First-principles data

SiI3CH2CHCH2 on the Si-terminated PtSi(011) surface (axes b < a < c) by detailed balance with unit sticking on rev-vdW-DF2 (remark: this method missed its lab check on binding energies) -> log10 of the desorption rate constant in s⁻¹ (200 °C) -0.8, log10 of the desorption rate constant in s⁻¹ (300 °C) 2.8, log10 of the desorption rate constant in s⁻¹ (400 °C) 5.3
SiI2 surface species on NiSi(010) with Ni and Si in the outermost layer (axis lengths b < a < c) by detailed balance with unit sticking on rev-vdW-DF2 (remark: this method missed its lab check on binding energies) -> log10 of the desorption rate constant in s⁻¹ (200 °C) -14.8, log10 of the desorption rate constant in s⁻¹ (300 °C) -9.3, log10 of the desorption rate constant in s⁻¹ (400 °C) -5.4
cyclo[CH(SiH3)CHCHCHCH] adsorbed on silicon-terminated C54-TiSi2(111) by detailed balance with unit sticking on rev-vdW-DF2 (remark: this method missed its lab check on binding energies; some starts fell apart, so it may be short-lived) -> log10 of the desorption rate constant in s⁻¹ (200 °C) 10.5, log10 of the desorption rate constant in s⁻¹ (300 °C) 11.6, log10 of the desorption rate constant in s⁻¹ (400 °C) 12.3
surface-bound CH3Cl on (10-11)-oriented hexagonal MoSi2 with silicon termination by detailed balance with unit sticking on optB88-vdW//rev-vdW-DF2 (remark: the same calculation in rev-vdW-DF2 missed its lab check on binding energies) -> log10 of the desorption rate constant in s⁻¹ (200 °C) 10.6, log10 of the desorption rate constant in s⁻¹ (300 °C) 11.1, log10 of the desorption rate constant in s⁻¹ (400 °C) 11.5
PhEt adsorbed on Ru(10-15), PhEt: ethylbenzene by detailed balance with unit sticking on r²SCAN+rVV10//rev-vdW-DF2 (remark: the same calculation in rev-vdW-DF2 missed its lab check on binding energies) -> log10 of the desorption rate constant in s⁻¹ (200 °C) -15.4, log10 of the desorption rate constant in s⁻¹ (300 °C) -9.5, log10 of the desorption rate constant in s⁻¹ (400 °C) -5.5
MoOF adsorbed on the Mo(111) surface by detailed balance with unit sticking on r²SCAN+rVV10//rev-vdW-DF2 (remark: the same calculation in rev-vdW-DF2 missed its lab check on binding energies) -> log10 of the desorption rate constant in s⁻¹ (200 °C) -51.9, log10 of the desorption rate constant in s⁻¹ (300 °C) -39.6, log10 of the desorption rate constant in s⁻¹ (400 °C) -31.0
(CH3)3CNH2 adsorbate on an ε-TaN(10-11) slab with N termination by detailed balance with unit sticking on rev-vdW-DF2 (remark: this method missed its lab check on binding energies) -> log10 of the desorption rate constant in s⁻¹ (200 °C) -2.6, log10 of the desorption rate constant in s⁻¹ (300 °C) 0.8, log10 of the desorption rate constant in s⁻¹ (400 °C) 3.2
Al(Me-amd)(CH3)2 adsorbed on Ni(111), Me-amd: N,N'-dimethylacetamidinate by detailed balance with unit sticking on r²SCAN+rVV10//rev-vdW-DF2 (remark: the same calculation in rev-vdW-DF2 missed its lab check on binding energies) -> log10 of the desorption rate constant in s⁻¹ (200 °C) -0.9, log10 of the desorption rate constant in s⁻¹ (300 °C) 2.9, log10 of the desorption rate constant in s⁻¹ (400 °C) 5.5
Ir(MeCp)(cod) adsorbed on Ir(211), cod: 1,5-cyclooctadiene by detailed balance with unit sticking on r²SCAN+rVV10//rev-vdW-DF2 (remark: the same calculation in rev-vdW-DF2 missed its lab check on binding energies) -> log10 of the desorption rate constant in s⁻¹ (200 °C) -34.6, log10 of the desorption rate constant in s⁻¹ (300 °C) -25.1, log10 of the desorption rate constant in s⁻¹ (400 °C) -18.4
CH3NC(CH3)NCH2 adsorbed on Ni-terminated δ-Ni2Si(100) (axes b < a < c) by detailed balance with unit sticking on rev-vdW-DF2 (remark: this method missed its lab check on binding energies) -> log10 of the desorption rate constant in s⁻¹ (200 °C) -9.8, log10 of the desorption rate constant in s⁻¹ (300 °C) -4.9, log10 of the desorption rate constant in s⁻¹ (400 °C) -1.4
RhH(PF3)4 adsorbed on Al/Rh-terminated RhAl(110) by detailed balance with unit sticking on rev-vdW-DF2 (remark: this method missed its lab check on binding energies) -> log10 of the desorption rate constant in s⁻¹ (200 °C) 12.1, log10 of the desorption rate constant in s⁻¹ (300 °C) 13.0, log10 of the desorption rate constant in s⁻¹ (400 °C) 13.6
Si2Cl6 adsorbed on Si-terminated ZrSi2(021) (axes c < a < b) by detailed balance with unit sticking on rev-vdW-DF2 (remark: this method missed its lab check on binding energies) -> log10 of the desorption rate constant in s⁻¹ (200 °C) 12.1, log10 of the desorption rate constant in s⁻¹ (300 °C) 12.9, log10 of the desorption rate constant in s⁻¹ (400 °C) 13.4